Computed values

r2SCAN meta-GGA predicts that OsSbS [P21/c, #14] has a root-mean-square displacement of Os along one axis at 298 K of 0.049 Å, a root-mean-square displacement of Sb along one axis at 298 K of 0.057 Å and a root-mean-square displacement of S along one axis at 298 K of 0.059 Å.

r2SCAN meta-GGA gives K2SrP4O12 [I-4, #82] a root-mean-square displacement of K along one axis at 298 K of 0.152 Å, a root-mean-square displacement of Sr along one axis at 298 K of 0.091 Å, a root-mean-square displacement of P along one axis at 298 K of 0.090 Å and a root-mean-square displacement of O along one axis at 298 K of 0.112 Å.